First-principles data

With MS1, we obtain for Mg4SrGe3 (P4/mmm, No. 123) a volume per atom of 22.8 Å³/atom. With GGA-PBEsol, we obtain for ordered Cd0.25Zn0.75S (R3m, No. 160) (at 0.5 GPa) a volume per atom of 20.4 Å³/atom.